Simulation summary

When CaB2C2 in I4/mcm is calculated with HSE06, the calculated band gap is 1.00 eV.

When MgBeTe2 in Pna2_1 is calculated with HSE06, the calculated band gap is 3.24 eV.

We ran HSE06 on HZO in P-1 and found that its calculated band gap is 5.38 eV.

We ran DD-r²SCANH with spin-orbit coupling on MgZnTeSe in R3m and found that its calculated band gap is 2.83 eV.